Computed values

[r2SCAN, for the best-conducting or the mean polarisation] YNi₃ZnAl (P2/m, No. 10) (remark: above a zero of ε1 at 5.47 eV that is too damped to count): lowest plasmon energy for the electric field along the most conductive direction or averaged over directions = 14.41 eV
[DFT-r2SCAN] (010) ZnBeSi₂N₄ surface (Pc, No. 7): specific surface energy = 2.33 J/m^2